Calculated properties

MnPSe3 [R-3] by rev-vdW-DF2 (remark: not the ground state) => total magnetic moment per atom 0.91 Bohr magnetons per atom